| crystal | space group | theory | result |
|---|---|---|---|
| orthorhombic barium tellurite (BaTeO3) | Pnma, No. 62 | r²SCAN | effective mass of holes in the b direction 6.7 mₑ; hole effective mass along a 16 mₑ; hole effective mass along c 22 mₑ |
| orthorhombic Al3ZnTi2 | Cmmm, No. 65 | r²SCAN | Re(ε) at 633 nm -1.7; optical dielectric constant (imaginary part, 633 nm) 22 |
| triclinic Cr2AmP4O14 | P-1, No. 2 | r2SCAN+U shifted to the HSE06 gap | index of refraction at 38° to the a-axis for a wavelength of 589 nm 1.78; refractive index at 589 nm in a direction 45° from the b axis 1.81; refractive index at 589 nm in a direction 48° from the b axis 2.23 |
| Rb2LiAl3H12 | R-3m | HSE | theoretical energy gap 4.19 eV |